Simulation summary

In2TaO5 (P2/c) / r2SCAN meta-GGA / volume: 13 Å3/atom
Ca3Ga3As4 (P2/m) / r2SCAN meta-GGA / volume: 24 Å3/atom
Hg2MnF6 (Pca21) / r2SCAN+U+rVV10 / volume: 14 Å3/atom
HgSc5Cr5F30 (Amm2) / r2SCAN+U / volume: 15 Å3/atom
Fe2SnGe (R-3m) / r2SCAN meta-GGA / volume: 17 Å3/atom
Co3SiC (Cmcm) / DFT (PBEsol) / volume: 10 Å3/atom
NaAuHfO3 (Pmma) / r2SCAN meta-GGA / volume: 15 Å3/atom
SnMoO5 (Cc) / r2SCAN+rVV10 / volume: 12 Å3/atom
CrAu5 (C2/m) / r2SCAN meta-GGA / volume: 17 Å3/atom
MnAl(AsO4)2 (P21212) / HSE06 hybrid DFT / volume: 16 Å3/atom
Fe3Pt4Cu (P4/mmm) / r2SCAN meta-GGA / volume: 14 Å3/atom
Co4Ni8Zn3Ga (Pm-3m) / r2SCAN meta-GGA / volume: 11 Å3/atom